Computed values

Task: estimate the rev-vdW-DF2 result for epitaxial Fe strained to the in-plane lattice of Pt(111) (remark: the same calculation in r2SCAN+rVV10 missed its lab check on wetting).
Answer: layer 1 addition energy per atom, relative to the equilibrium bulk metal (negative: wets) 0.24 eV, formation energy per atom of monolayer 2 relative to the unstrained bulk metal 0.15 eV, formation energy per atom of monolayer 3 relative to the unstrained bulk metal 0.26 eV, change in surface energy on adding the first monolayer, relative to the bulk metal 0.56 J/m2, Eb(1 ML) = (E_slab + N E_atom − EML/slab)/N 4.79 eV and E_buried − E_overlayer per film atom, for the first monolayer under the top substrate layer -0.89 eV

Q: What does HSE06+D3(BJ)//r2SCAN+rVV10 give for a 2-atom Ti cluster on monolayer WSe2 (lowest form found, unreacted with the surface) (remark: the same calculation in r2SCAN+rVV10 missed its lab check)?
A: The Eb/n relative to isolated adatoms (positive = attractive) is 0.44 eV, the E_(N−1) + E1 − EN (adsorbed clusters and isolated adatom) is 0.88 eV and the average energy per atom needed to remove all atoms of the cluster from the surface to vacuum as free atoms is 1.98 eV.

Q: What does r2SCAN-D4//ωB97X-D3(BJ) give for F atom loss from gaseous AlFI2 to form AlI2 (remark: not checked against measurements)?
A: The bond cleavage energy at 0 K is 6.31 eV.

Q: What does a collision-limit estimate on PBE0-D3(BJ) give for the gas-phase reaction La(SiH3)3 → La(SiH3)2 + SiH3 (remark: not checked against measurements)?
A: The upper bound on log10(k∞/s⁻¹) at 200 °C is -7.4, the upper bound on log10(k∞/s⁻¹) at 300 °C is -3.1 and the upper bound on log10(k∞/s⁻¹) at 400 °C is -0.1.

Q: What does r2SCAN+rVV10 give for an initially bare α-Al2O3(0001) slab carrying 7.3 adsorbed HF per nm² (surface area of 1.37 nm² per cell) (remark: a rebuilt layer, which a real surface needn't reach; from a provisional projection)?
A: The average ICOHP of the H-O bonds for added H coordinated to 1 O is -9.14 eV and the mean ICOBI per H–O bond, added H with 1 O neighbours is 0.75.

Task: estimate the RPBE + dilute-defect thermodynamics result for an aluminum interstitial in Al2Lu (Fd-3m, #227) (most stable open-site configuration found, dumbbells excluded) (remark: not checked against measurements).
Answer: effective formation energy at 300 °C in the stoichiometric crystal 3.75 eV, apparent activation energy of defect formation at 300 °C for a 0.2 at.% Al excess 3.26 eV and apparent activation energy of defect formation at 300 °C for a 0.2 at.% Lu excess 4.23 eV

Task: estimate the r2SCAN result for LuB4 (P4/mbm, #127) (r2SCAN-relaxed structure).
Answer: ρλ along the a axis at constant λ 40.6 ×10⁻¹⁶ Ω m², ρλ along the c axis at constant λ 18.1 ×10⁻¹⁶ Ω m² and ratio λ/⟨σ⟩ of mean free path to direction-averaged conductivity (constant λ) 28.7 ×10⁻¹⁶ Ω m²

Task: estimate the HSE06 on r2SCAN geometries result for an In atom (bonded to 6 O; 3.82 Å from the defect) at interstitial H (charge +1; as a hydroxyl; nearest metals Zn at 2.2 Å, In at 2.5 Å, In at 2.6 Å, In at 2.7 Å and In at 2.9 Å) in amorphous mixed oxide of indium, gallium and zinc in the atomic proportions 10:1:1 (remark: such values missed their lab check, which had only other elements; a learned potential made the glass).
Answer: ¹¹⁵In nuclear quadrupole coupling constant (C_Q) -248 MHz

Q: What does r2SCAN+rVV10 give for SiMe3Cl adsorbed on Si(100)-(2×1), with one NH2 and one H on each dimer, and every NH2 on the same side of the row (0.85 intact molecules per nm²) (remark: not checked against measurements)?
A: The adsorbate binding energy Eb (more negative = stronger binding) is -0.42 eV.

Task: estimate the r2SCAN result for diffusion of interstitial copper in HfB2 (P6/mmm, #191) (remark: not checked against measurements).
Answer: migration energy in the (001) plane 2.66 eV, barrier to long-range 3D migration 2.91 eV, E_int − E_min, with E_int for the true interstitial and E_min for the lowest-energy form, on a host site 2.29 eV and Em for the direct interstitial mechanism, solute never residing on a host site 0.37 eV

Q: What does PBEsol on HSE06 geometries give for interstitial H (charge -1; 4.2 Å into the amorphous Si4O5N2 from the interface; nearest its centre are H at 0.0 Å, Si at 1.5 Å and H at 1.6 Å) in a stack of Si4O5N2/Si(001) stack (remark: atoms' shifts narrowly missed their lab check; one small model of the interface)?
A: The change in initial-state O 1s binding energy caused by the defect at one atom 4.3 Å from its centre is -0.51 eV.

Task: estimate the PBEsol ΔSCF on r2SCAN+rVV10 geometries result for a surface Zn atom (bonded to 3 O, and to S of the adsorbate; 3.3 Å below the adsorbate-free surface's top heavy atom) beside reacted H2S (split into SH (on Zn) and H (on O)) on OH-terminated amorphous InGaZnO4 (6.9 OH nm⁻²) (adsorbed at an areal density of 0.86/nm²) (remark: its lab check passed, but had no case like this; one small patch, and a learned potential made the glass; the surface is metastable, as it has a lower form; its calibration, in a metal, may not carry over; other products may be lower).
Answer: Zn 2p3/2 BE (vs. E_vac of the adsorbate-free surface, one-point calibration to experiment) 1025.84 eV